Simulation summary

SiN2 (space group Pa-3), (001) surface, 6.7 Å film | PET-OMat-S (machine-learned potential) | surface energy per unit area: 2.07 J m-2
La2C2N4ClF (space group Pm) | r²SCAN | crystal density: 4.482 g cm⁻³ | average nearest-neighbor distance ⟨dNN⟩: 1.786 Å | a-axis length: 5.409 Å | lattice constant b: 3.889 Å | c-axis length: 7.295 Å | β angle of the conventional unit cell: 95.54 deg
ErTlSe2 (space group R-3m), (11-20) surface, 4.1 Å film | HSE06 | ionization potential: 5.68 eV
Mg4Ag3Ga (space group P4/mmm) | GGA-PBEsol (remark: doubtful) | near-Fermi-level density of states (DOS, window half-width ≈ 0.4 eV): 0.280 states/eV per atom
Ga3Al5N7As (space group Cm), neutral Ga vacancy (site 1 of 3), 32-atom cell, from the pure elements | HSE06 (remark: doubtful: it includes the strain energy of another functional's geometry) | defect formation enthalpy ΔHf: 1.87 eV
Ni2Se3 (space group R-3c) | AM05 | near-Fermi-level density of states (DOS, window half-width ≈ 0.2 eV): 0.590 states/eV per atom
In4GaAs2Sb3 (space group Imm2), (100) surface, 8.9 Å film | r²SCAN | surface energy per unit area: 0.44 J m-2
BaIrP (space group Cmce), (001) surface, 11.5 Å film | r²SCAN+rVV10 | WF: 4.01 eV
LiFePb2O6, (010) surface slab, thickness t ≈ 8 Å (ordered-cell indices), Sn substitution at the outermost Pb sites | BEEF-vdW | maximum site-projected spin moment: 3.846 μB
(110)-oriented GdRhSi surface (space group Pnma), film 7.3 angstroms in thickness | HSE06 | computed E_gap: 0.00 eV
Pb3TiSn2O9 (space group P3m1) | r²SCAN | computed largest energy gap near the Fermi level: 3.008 eV | computed HOMO-LUMO gap: 3.008 eV
Sc2AsPO8 (space group Amm2) | HSE06 | computed E_gap: 5.24 eV
ZrPt2S6 (space group C2/m), free-standing 2D crystal, 2-layer stack | r²SCAN+D3(BJ) (remark: doubtful: the cells may differ in a second way, such as a distortion that only some of them made, so their differences needn't come from the stated change) | E_vac − E_CBM: 4.99 eV
Ta2Nb2VN5 (space group P-6m2), Vac_Nb^0, pure-element reservoirs, 40-atom supercell | r²SCAN | defect formation enthalpy ΔHf: 3.99 eV
Au3Al2 (space group Pnma), Ag_Au (next to 6 Al and 4 Au), substitution level 1/24 | r²SCAN | substitution energy: 0.76 eV
RuSnPb7 (space group P-6) | r²SCAN+SOC | near-Fermi-level density of states (DOS, window half-width ≈ 0.4 eV): 0.527 states/eV per atom
Ta3Ag2 (space group Fmmm) | SevenNet-l3i5 (machine-learned potential) | K0: 135 GPa
WFe2Ni (space group P4/mmm), Mn_Fe, substitution level 1/16 | SevenNet-l3i5 (machine-learned potential) | substitution energy: 0.11 eV
VMo4 (space group R-3m) | GGA-PBEsol | volume: 14.8 Å³/atom
(0001)-oriented MoPd2 surface (space group R-3m), film 13.5 angstroms in thickness | HSE06 | WF: 4.14 eV
RuRh4Pt4 (space group I4/mmm) | r²SCAN+SOC | near-Fermi-level density of states (DOS, window half-width ≈ 0.2 eV): 1.442 states/eV per atom
ScNbAs (space group P4/nmm), Zr_Sc, substitution level 1/8 | GGA-PBEsol | near-Fermi-level density of states (DOS, window half-width ≈ 0.4 eV): 0.569 states/eV per atom
TiAu2Al (space group Fm-3m), Pt_Au, substitution level 1/16 | GGA-PBEsol | substitution energy: -0.99 eV
BaSrBi (space group P4/nmm) | r²SCAN | a-axis length: 5.200 Å | c-axis length: 9.498 Å | crystal density: 5.612 g cm⁻³ | average nearest-neighbor distance ⟨dNN⟩: 3.598 Å | mean separation ⟨d⟩ between strontium and its 8 closest neighbors: 3.620 Å
IrSn (space group P-3m1), Lu_Sn, substitution level 1/18 | HSE06 | near-Fermi-level density of states (DOS, window half-width ≈ 0.4 eV): 0.299 states/eV per atom
Ti5Si (space group Cmmm) | HSE06 | near-Fermi-level density of states (DOS, window half-width ≈ 0.4 eV): 0.726 states/eV per atom
Ga2B4As3Sb3 (space group P3m1), V_Sb^0 (site 3 of 3), supercell size: 36 atoms | M06 | computed HOMO-LUMO gap: 0.000 eV
(100)-oriented ordered CdS0.2Te0.8 surface (space group I-4m2), film 9.0 angstroms in thickness | GGA-PBEsol | E_vac − E_CBM: 4.05 eV
MgCdS2, (010) film, about 13 Å thick | MS1 | E_vac − E_CBM: 3.69 eV
MgZnSe2 (space group Cm), Cd substituting for Zn (site 1 of 4), 1 in 8 | SevenNet-0 (machine-learned potential) | substitution energy: 0.20 eV
TbCuGe (space group P63mc), (11-20) surface, 4.2 Å film | SevenNet-0 (machine-learned potential) (remark: doubtful) | surface energy per unit area: 1.40 J m-2
(100)-oriented Sr4Sb2O surface (space group I4mm), film 7.4 angstroms in thickness | SCAN+rVV10 (remark: doubtful: it includes the strain energy of another functional's geometry) | surface energy per unit area: 0.93 J m-2